| compound | functional | remark | Cahill-Pohl minimum thermal conductivity at 300 K [W/(m K)] | Cahill-Pohl minimum thermal conductivity at high temperature [W/(m K)] | longitudinal speed of sound [km/s] | transverse speed of sound [km/s] |
|---|---|---|---|---|---|---|
| Si0.5Ta0.5O2.25 glass | r²SCAN+rVV10 | a learned potential made the glass | 0.80 | 0.87 | 4.28 | 2.49 |
| Al0.61Sr0.25Ti0.14O1.45 glass | r²SCAN+rVV10 | a learned potential made the glass | 1.1 | 1.3 | 6.12 | 3.27 |
| amorphous Sb15Te56S20Se9 | r²SCAN+rVV10 | a learned potential made the glass; its conductivities tend to be high | 0.25 | 0.25 | 2.22 | 1.20 |
| Hf0.6Zr0.28Si0.12O2 glass | r²SCAN+rVV10 | a learned potential made the glass | 0.97 | 1.1 | 5.05 | 2.68 |
| amorphous Al50Si34B16 oxide | r²SCAN+rVV10 | a learned potential made the glass | 1.2 | 1.4 | 6.07 | 3.60 |
| silicon zirconium calcium oxynitride glass (Zr/(Si+Zr+Ca) = 0.2, Ca/(Si+Zr+Ca) = 0.07, N/(N+O) = 0.42) | r²SCAN+rVV10 | a learned potential made the glass | 1.2 | 1.5 | 6.84 | 3.84 |
| hafnium lutetium oxynitride glass (Lu/(Hf+Lu) = 0.3, N/(N+O) = 0.5) | r²SCAN+rVV10 | a learned potential made the glass | 0.85 | 0.93 | 4.64 | 2.39 |
| Al0.85La0.15O1.5 glass | r²SCAN+rVV10 | a learned potential made the glass | 1.2 | 1.5 | 6.76 | 3.59 |
| amorphous Si86Ca14 oxynitride with 25% N | r²SCAN+rVV10 | a learned potential made the glass | 1.2 | 1.4 | 6.58 | 3.81 |
| Si0.48Te0.23Se0.29 glass | r²SCAN+rVV10 | a learned potential made the glass; its conductivities tend to be high | 0.37 | 0.38 | 3.04 | 1.76 |
| amorphous Bi16Nb15Te69 oxide | r²SCAN+rVV10 | a learned potential made the glass | 0.59 | 0.62 | 3.24 | 1.85 |
| Ge0.26Te0.16S0.58 glass | r²SCAN+rVV10 | a learned potential made the glass; its conductivities tend to be high | 0.30 | 0.31 | 2.49 | 1.37 |
| Si0.61Y0.39O1.8 glass | r²SCAN+rVV10 | a learned potential made the glass | 0.98 | 1.1 | 5.42 | 2.92 |
| As0.2Sb0.38Te0.42 glass | r²SCAN+rVV10 | a learned potential made the glass; its conductivities tend to be high | 0.25 | 0.26 | 2.28 | 1.23 |
| Ti0.6Nb0.26Hf0.14O2.13 glass | r²SCAN+rVV10 | a learned potential made the glass | 1.1 | 1.2 | 5.54 | 2.95 |
| Ge0.28Te0.23Se0.49 glass | r²SCAN+rVV10 | a learned potential made the glass; its conductivities tend to be high | 0.25 | 0.25 | 2.16 | 1.18 |
| As0.43S0.57 glass | r²SCAN+rVV10 | a learned potential made the glass; its conductivities tend to be high | 0.31 | 0.32 | 2.47 | 1.34 |
| Zr0.77Ge0.05Te0.18O2 glass | r²SCAN+rVV10 | a learned potential made the glass | 0.93 | 1.0 | 5.04 | 2.71 |
| Si0.3Sn0.27Ga0.23In0.2O1.78 glass | r²SCAN+rVV10 | a learned potential made the glass | 0.94 | 1.0 | 5.00 | 2.61 |
| Ge0.17As0.28Se0.55 glass | r²SCAN+rVV10 | a learned potential made the glass; its conductivities tend to be high | 0.27 | 0.28 | 2.25 | 1.23 |
| amorphous Hf65Zr35 oxide | r²SCAN+rVV10 | a learned potential made the glass | 0.94 | 1.1 | 5.00 | 2.59 |
| Si0.88K0.12O1.82 glass | r²SCAN+rVV10 | a learned potential made the glass; the cells have voids | 0.94 | 1.1 | 5.39 | 3.21 |
| As0.07Se0.6S0.33 glass | r²SCAN+rVV10 | a learned potential made the glass; its conductivities tend to be high | 0.24 | 0.24 | 2.05 | 1.07 |
| Sb0.56Se0.44 glass | r²SCAN+rVV10 | a learned potential made the glass; its conductivities tend to be high | 0.28 | 0.28 | 2.38 | 1.29 |
| amorphous Hf59Ta22Al19 oxide | r²SCAN+rVV10 | a learned potential made the glass | 0.96 | 1.1 | 4.89 | 2.66 |
| Zr0.59Y0.31Ta0.1O1.9 glass | r²SCAN+rVV10 | a learned potential made the glass | 1.0 | 1.2 | 5.66 | 2.90 |
| Ge0.27Te0.36Se0.27S0.1 glass | r²SCAN+rVV10 | a learned potential made the glass; its conductivities tend to be high | 0.26 | 0.26 | 2.30 | 1.25 |
| Si0.63Al0.37O1.81 glass | r²SCAN+rVV10 | a learned potential made the glass | 1.1 | 1.3 | 6.30 | 3.71 |
| Si0.71K0.29O1.57 glass | r²SCAN+rVV10 | a learned potential made the glass | 0.79 | 0.86 | 4.51 | 2.69 |
| amorphous Bi58Nb42 oxide | r²SCAN+rVV10 | a learned potential made the glass | 0.60 | 0.62 | 3.34 | 1.85 |
| Ga0.68In0.25Zn0.07Ox glass | r²SCAN+rVV10 | a learned potential made the glass | 0.96 | 1.1 | 5.12 | 2.68 |
| Hf0.82Si0.18O2 glass | r²SCAN+rVV10 | a learned potential made the glass | 0.91 | 1.0 | 4.68 | 2.49 |